Calculated properties

Q: What does LAK give for EuIn2Al2 (Imm2)?
A: The net magnetization is 1.40 μ_B/atom.

Task: estimate the Stillinger-Weber (force field) result for Cd2ZnSeTe2 (P3m1) (+0.75% biaxial strain in the (0001) plane).
Answer: ΔE vs. the undeformed cell 1.004 meV atom⁻¹ and avg. in-plane stress (+ = tension) 0.715 GPa

Task: estimate the LDA result for VRuSi (P31m) (remark: doubtful: the average over energy may be far from the value at the Fermi level itself, and can even change the other way).
Answer: N(E) within ~0.2 eV of E<sub>F</sub> 1.099 states/eV per atom

Task: estimate the PET-MAD-S 1.6 (machine-learned potential) result for a two-dimensional structure of Sn<sub>2</sub>PtS<sub>4</sub>Se<sub>2</sub> (+1.6% equibiaxial in-plane strain) (remark: without LO-TO splitting).
Answer: highest-frequency Γ mode without LO–TO splitting 310 cm-1

Q: What does r2SCAN give for AgCu<sub>4</sub>NiSn<sub>2</sub> (Pm, monoclinic)?
A: The calculated E<sub>g</sub> is 0.00 eV.

Task: estimate the SCAN result for MnO (R-3m, rhombohedral) (uniaxial strain ∥ [11-20]: +2%, transverse dimensions constant).
Answer: electron effective mass m* 0.33 m_e

Task: estimate the PBE0 result for LiBaAs (P-6m2, hexagonal).
Answer: calculated E<sub>g</sub> 1.92 eV

Q: What does r2SCAN give for CeYCo<sub>6</sub>B<sub>4</sub> (P6/mmm, hexagonal) (biaxially strained by +1.5% in the (0001) plane)?
A: The N(E) within ~0.4 eV of E<sub>F</sub> is 0.566 states/eV per atom and the avg. in-plane stress (+ = tension) is 5.146 GPa.

Task: estimate the PBE+SOC result for NbN (Fm-3m).
Answer: N(E) within ~0.2 eV of E<sub>F</sub> 0.479 states/eV per atom

Task: estimate the HSE06 result for ZrSi<sub>5</sub>C<sub>6</sub> (P3m1, trigonal).
Answer: calculated E<sub>g</sub> 1.57 eV

Q: What does SevenNet-0 (machine-learned potential) give for ordered HfGe<sub>0.5</sub>Si<sub>0.5</sub>O<sub>4</sub> (C2/m, monoclinic)?
A: The bulk modulus B<sub>0</sub> is 227 GPa.

Q: What does PBEsol give for BaSrFeBiO<sub>6</sub> (F-43m, cubic) (at 8 GPa) (remark: not the ground state)?
A: The net magnetization is 0.29 μ_B/atom.